formula; space group; functional; in-plane (ab) hole effective mass [m0]; hole effective mass along [001] [m0]
Na2LiLaBr6; R3; r2SCAN+rVV10; 6.9; 3.6
As1 Ca1 Cs1; P4/nmm; r2SCAN+rVV10; 5.0; 0.89